m-hafnium(IV) oxide, N_O–Sc_Hf center, charge +1, spin 1/2, on the O site with 3 Hf at a mean 2.08 Å, about C1 symmetry, nucleus: O with 2 Hf at 2.02 to 2.10 Å and 1 Sc at 2.10 Å, 2.63 Å from the atom with the most spin; r2SCAN on HSE06 geometries (remark: in a test radical the isotropic part was over 25% off the all-electron value); a_iso(¹⁷O): -7.09 MHz; anisotropic ¹⁷O hyperfine coupling constant b (A∥ = a + 2b): -4.55 MHz
α-aluminum(III) oxide, La_Al–Cu_i center, charge +3, spin 1, about C1 symmetry, nucleus: O with 1 Cu at 1.92 Å and 4 Al at 1.93 to 2.14 Å, 1.92 Å from the atom with the most spin; HSE06; a_iso(¹⁷O): -18.5 MHz; anisotropic ¹⁷O hyperfine coupling constant b (A∥ = a + 2b): -14.4 MHz; Voronoi spin population of the atom: 0.151 electrons; s-orbital spin population in the atom's PAW sphere: 0.005 electrons; atomic p spin population ρ_p (PAW sphere): 0.133 electrons